Calculated properties

formula & system & method & remark & result \\
\hline
clean W(110) & reaction [C2H5S]* + Hf(NMe2)4 → NMe2* + [C2H5S]Hf(NMe2)3 (Hf(NMe2)4 = tetrakis(dimethylamido)hafnium) at a full inhibitor layer of diethyl disulfide (bound by Et2S2 → 2 C2H5S*; 2.7 per nm²), less one molecule per cell,, A = 1.48 nm² per cell & optB88-vdW//r2SCAN+rVV10 & not checked against measurements & reaction energy (from the separated reactants to the adsorbed products) -0.43 eV; reaction energy (from the separated reactants to the separated products) 0.94 eV \\
amorphous SiO$_2$ surface bearing 4.1 OH groups per nm² & reaction O-H* + Mn(iPr-amd)2 → O-Mn(iPr-amd)* + HiPr-amd (Mn(iPr-amd)2 = bis(N,N'-diisopropylacetamidinato)manganese), A = 1.45 nm² per cell & rev-vdW-DF2//r2SCAN+rVV10 & not checked against measurements; one patch of a glass that a learned potential made; the slab has a lower form & reaction energy (from the separated reactants to the adsorbed products) -2.09 eV; reaction energy (from the separated reactants to the separated products) -0.42 eV; reaction energy (from the separated reactants to the separated products, with the surface annealed) -0.63 eV; desorption energy of the gaseous product 1.67 eV \\
bare Ru(0001) & reaction Ru(EtCp)2 → C14H17Ru* + H* (by C-H scission; Ru(EtCp)2 = bis(ethylcyclopentadienyl)ruthenium) at a full inhibitor layer of pinacolborane (bound by HBpin → BC6H12O2* + ½ H2; 2.5 per nm²), less one molecule per cell,, 1.57 nm² cell & rev-vdW-DF2//r2SCAN+rVV10 & not checked against measurements; a spectator ligand has slipped on or left its metal & reaction energy (from the separated reactants to the adsorbed products) -0.76 eV \\
amorphous HfO2 with 6.7 OH per nm² & reaction HfCl4 → HfCl3* + Cl* at a full inhibitor layer of butyltrihydroxysilane (bound by Si(nBu)(OH)3 + OH* → SiC4H11O3* + H2O; 4.2 per nm²), 1.19 nm² cell & ωB97M-V//r2SCAN+rVV10 & not checked against measurements; one patch of a glass that a learned potential made; the reference layer relaxed to a lower form & reaction energy (from the separated reactants to the adsorbed products) -0.44 eV \\